First-principles data

cubic Y2O3 [Ia-3], interstitial potassium atom, in the growth that favours it most, with chemical potentials relative to the elements of 0 eV for K by r²SCAN with HSE06 band edges (remark: a lower state may be missing; not checked against measurements) → E_f(q = +1, EF = E_VBM) -0.46 eV, formation energy (EF = Eg/2) 2.37 eV
α-Si3N4 [P31c], P on N's site, on the 6c site with 3 Si neighbours at a mean 1.73 Å, in the growth that favours it most, with chemical potentials relative to the elements of -0.11 eV for P and -2.04 eV for N by r²SCAN with HSE06 band edges (remark: not converged with the cell's size; not checked against measurements) → E_f(q = +2, EF = E_VBM) 1.42 eV, E_f(q = +1, EF = E_VBM) 1.88 eV, E_f(q = 0, EF = E_VBM) 3.03 eV, E_f(q = -1, EF = E_VBM) 8.40 eV, E_f(q = -2, EF = E_VBM) 13.22 eV, formation energy (EF = Eg/2) 3.03 eV
CuAu-ordered GaAlAs2 [P-4m2], interstitial Mo, an ordered alloy, in the growth that favours it most, with chemical potentials relative to the elements of -0.13 eV for Mo by r²SCAN with HSE06 band edges (remark: a lower state may be missing; not checked against measurements) → E_f(q = +2, EF = E_VBM) 2.16 eV, E_f(q = +1, EF = E_VBM) 2.53 eV, E_f(q = 0, EF = E_VBM) 3.39 eV, formation energy (EF = Eg/2) 3.39 eV
ordered In0.125Al0.875N [Cm], silicon on the nitrogen site, an ordered alloy, on the 2a site with 4 Al neighbours at a mean 1.94 Å, with chemical potentials relative to the elements of -2.71 eV for Si and -0.2 eV for N by r²SCAN with HSE06 band edges (remark: not converged with the cell's size; an unsure finite-size correction; not checked against measurements) → E_f(q = +4, EF = E_VBM) 4.49 eV
monoclinic ZrO2, rhenium on the zirconium site, with the pure elements as reservoirs by HSE06 (remark: a hybrid suits this metal reservoir poorly; not checked against measurements) → E_f(q = -1, EF = E_VBM) 12.29 eV
normal spinel MgAl2O4, carbon on the magnesium site, in the growth that favours it most, with chemical potentials relative to the elements of 0 eV for C and -3.85 eV for Mg by r²SCAN with HSE06 band edges (remark: not checked against measurements) → E_f(q = +2, EF = E_VBM) -3.13 eV, E_f(q = +1, EF = E_VBM) 1.41 eV, E_f(q = 0, EF = E_VBM) 5.88 eV, E_f(q = -1, EF = E_VBM) 11.10 eV, E_f(q = -2, EF = E_VBM) 16.77 eV, formation energy (EF = Eg/2) 4.05 eV
GeAsSe [Pnna], interstitial carbon atom, in the growth that favours it most, with chemical potentials relative to the elements of 0 eV for C by r²SCAN+rVV10 with HSE06 band edges (remark: a lower state may be missing; not checked against measurements) → E_f(q = +3, EF = E_VBM) 2.87 eV, E_f(q = +2, EF = E_VBM) 2.61 eV, E_f(q = +1, EF = E_VBM) 2.35 eV, E_f(q = 0, EF = E_VBM) 3.27 eV, E_f(q = -1, EF = E_VBM) 4.92 eV, E_f(q = -2, EF = E_VBM) 6.65 eV
bixbyite In2O3 [Ia-3], Cl on O's site, in the growth that favours it most, with chemical potentials relative to the elements of -1.86 eV for Cl and -3.01 eV for O by r²SCAN with HSE06 band edges (remark: not converged with the cell's size; not checked against measurements) → E_f(q = +1, EF = E_VBM) -1.15 eV, formation energy (EF = Eg/2) 0.16 eV